Computed values

the In₀.₃₁₂₅Ga₀.₆₈₇₅As₀.₃₁₂₅P₀.₃₁₂₅Sb₀.₃₇₅/GaAsSb (Sb content 75%) interface on a (001) InP substrate was studied in HSE06 + SOC, where its conduction-band offset (GaAs₀.₂₅Sb₀.₇₅ minus In₀.₃₁₂₅Ga₀.₆₈₇₅As₀.₃₁₂₅P₀.₃₁₂₅Sb₀.₃₇₅) equals 0.242 eV, its valence-band offset (In₀.₃₁₂₅Ga₀.₆₈₇₅As₀.₃₁₂₅P₀.₃₁₂₅Sb₀.₃₇₅ minus GaAs₀.₂₅Sb₀.₇₅) equals -0.360 eV, its calculated band gap of In₀.₃₁₂₅Ga₀.₆₈₇₅As₀.₃₁₂₅P₀.₃₁₂₅Sb₀.₃₇₅ equals 0.752 eV and its calculated band gap of GaAs₀.₂₅Sb₀.₇₅ equals 0.634 eV.
Within a dielectric-dependent hybrid + SOC, KNb0.5Sb0.5O3/Ba0.5Sr0.5Zr0.25Sn0.75O3 on KNbO3(001) (remark: this method failed a lab check: barrier for electrons) is found to have a conduction-band offset (Ba₀.₅Sr₀.₅Zr₀.₂₅Sn₀.₇₅O₃ minus KNb₀.₅Sb₀.₅O₃) of 0.787 eV.